First-principles data

Calculations on PbBe2ZnSe4 (Pm, monoclinic) with r2SCAN yield a reciprocal of the direction-averaged inverse hole effective mass of 0.419 m₀.
With r2SCAN, we obtain for Ba4SSe3 (P4/mmm) a reciprocal of the direction-averaged inverse hole effective mass of 0.564 m₀, a GH of 23.57 GPa, a VRH Young's modulus of 59.12 GPa, an elastic tensor component C11 of 69.63 GPa and an elastic tensor component C12 of 35.68 GPa.
Calculations on FrMnCl3 (P63/mmc) with r2SCAN+rVV10 (remark: not the ground state; doubtful) yield a reciprocal of the direction-averaged inverse hole effective mass of 1.760 m₀.
Calculations on Mg2Zn3CdSe4Te2 (P1, triclinic) with PBEsol (remark: doubtful) yield a reciprocal of the direction-averaged inverse hole effective mass of 0.271 m₀.